HfZrO$_{4}$ (Pc), Fe substitutional on Hf, an ordered alloy, in its lowest form at each charge by HSE06 (remark: the supercell may bias an open shell's anisotropy; not checked against measurements) => change in formation energy at a hydrostatic volume change of -1.5% (charge -1, Fermi level at the valence band top) -18 meV, change in formation energy at a hydrostatic volume change of +1.5% (charge -1, Fermi level at the valence band top) 9 meV, change in formation energy at -2% biaxial strain in the (001) plane (charge -1, Fermi level at the valence band top) -97 meV, change in formation energy at +2% biaxial strain in the (001) plane (charge -1, Fermi level at the valence band top) 0 meV, change in formation energy at -1% strain under uniaxial stress along [100] (charge -1, Fermi level at the valence band top) -19 meV, change in formation energy at +1% strain under uniaxial stress along [100] (charge -1, Fermi level at the valence band top) 7 meV
α-quartz SiO$_{2}$, Al substitutional on Si next to a vacant O site, in its lowest form at each charge by HSE06 (remark: not checked against measurements) => change in formation energy at a hydrostatic volume change of -1.5% (charge -1, Fermi level at the valence band top) 16 meV, change in formation energy at a hydrostatic volume change of +1.5% (charge -1, Fermi level at the valence band top) -20 meV, change in formation energy at -2% biaxial strain in the (001) plane (charge -1, Fermi level at the valence band top) 52 meV, change in formation energy at +2% biaxial strain in the (001) plane (charge -1, Fermi level at the valence band top) -77 meV, change in formation energy at -1% strain under uniaxial stress along [100] in the most favourable orientation (charge -1, Fermi level at the valence band top) 5 meV, change in formation energy at +1% strain under uniaxial stress along [100] in the most favourable orientation (charge -1, Fermi level at the valence band top) -43 meV
fluorite-type NiSi$_{2}$, Ta substitutional on Ni by PBEsol (remark: not checked against measurements) => change in formation energy at a hydrostatic volume change of -1.5% 208 meV, change in formation energy at a hydrostatic volume change of +1.5% -200 meV, change in formation energy at -2% biaxial strain in the (001) plane 222 meV, change in formation energy at +2% biaxial strain in the (001) plane -105 meV, change in formation energy at -1% strain under uniaxial stress along [100] 30 meV, change in formation energy at +1% strain under uniaxial stress along [100] -15 meV
monoclinic ZrO2 (P21/c), N on O's site next to a vacancy of O, in its lowest form at each charge by HSE06 (remark: the supercell may bias an open shell's anisotropy; not checked against measurements) => change in formation energy at a hydrostatic volume change of -1.5% (charge 0) 5 meV, change in formation energy at a hydrostatic volume change of +1.5% (charge 0) 4 meV, change in formation energy at -2% biaxial strain in the (001) plane (charge 0) -8 meV, change in formation energy at +2% biaxial strain in the (001) plane (charge 0) -18 meV, change in formation energy at -1% strain under uniaxial stress along [100] (charge 0) 8 meV, change in formation energy at +1% strain under uniaxial stress along [100] (charge 0) -8 meV